Simulation summary

HSE06@PBE predicts that a (001) film of HfO2 (approximately 10 Å thick, with Se on the outermost O sites) has a calculated minimum direct energy gap of 3.405 eV.
PBE+D3(BJ) predicts that NaK2Cl3 (P-3m1) has a calculated minimum direct energy gap of 4.977 eV.
HSE06@PBE gives the (010) surface of GaAl2P3 (Imm2) (17.4 Å film) a calculated minimum direct energy gap of 2.426 eV.
Experimentally, bulk PbGeS3 (monoclinic, P21/c) has a band gap of 2.57 eV. HSE06@PBE gives a sheet of PbGeS3 (P21/c) (number of layers: 1) a calculated minimum direct energy gap of 3.107 eV.